Calculated properties

Compound; Space group; Case; Functional; Remark; Mean electron mass [m_e]; observed
SiGe; Imm2; ε_biax = +1% in the (010) plane, all other strains zero; GGA-PBEsol; -; 0.25; -
CeOTe; F-43m; -; GGA-PBE; doubtful; 3.63; -
MgCd2Zn2Te5; Imm2; ε_biax = +2% in the (001) plane, all other strains zero; DFT-LDA; -; 0.08; -
H2Mg2SiO5; Imm2; +1% (001) biaxial strain; r2SCAN meta-GGA; -; 0.47; -
stishovite (SiO2); -; at 8 GPa; PBE+D3(BJ); -; 0.45; SiO2 (amorphous): electron mass 0.5 m_e (film, tunnelling effective mass, thermally grown thin oxide, Fowler-Nordheim tunnelling)
Ba3HfTi2O9; P4/mmm; -; GGA-PBE; -; 0.68; -
ScLa2AlO6; R3; -; GGA-PBE; -; 1.05; -
w-BN; -; ε_[1-100] = -2.4%, uniaxial; DFT-LDA; -; 0.41; -
Pb3Hg2ZnTe6; P3m1; -; GGA-PBE; -; 0.15; -
H4SnN2F2; C2/m; -; GLLB-SC; -; 0.47; -
SnSiO4; P21; -; GGA-PBEsol; -; 0.59; -
NaBaZrBiO6; P4/nmm; ε_[110] = -1%, uniaxial; r2SCAN meta-GGA; -; 0.38; -
Ta2O5; I4/mmm; -; GGA-PBEsol; -; 0.39; -
Cs4BiTaCl12; R-3m; -0.5% (0001) biaxial strain; PW91; doubtful; 4.62; -
t-Se; -; -; rVV10; -; 0.13; -
greenockite (CdS); -; -; AM05; -; 0.13; electron mass 0.204 m_e (wurtzite, 300 K)
HfZr2S3Se3; P3m1; -; r2SCAN+rVV10; -; 0.61; -
Li2SbNbO6; R-3; ε_[11-20] = -2%, uniaxial; GGA-PBE; doubtful; 0.70; -
Ge3Si3N8; Pm; -; GLLB-SC; -; 0.36; -
Li2H2OS; Pm; -; PBE+D3(BJ); doubtful; 0.78; -
InYAl4N6; Cm; -; GGA-PBE; -; 0.27; -
Sb2Te3; -; 2D slab, +1% in-plane uniaxial strain perpendicular to the shortest lattice vector; DFT-LDA; -; 0.10; -
HfTiO4; P21; -; r2SCAN meta-GGA; -; 2.19; -
Ga2MoO6; P42/mnm; -; r2SCAN meta-GGA; -; 0.69; -